DFT results

CuLa$_3$SiSe$_7$ (No. 173); r2SCAN meta-GGA; ordinary refractive index 2.772; index of refraction for c-polarized light 2.711
Cd$_4$MgTe$_5$ (No. 119); r2SCAN and r2SCAN+rVV10; ordinary refractive index 2.622; index of refraction for c-polarized light 2.602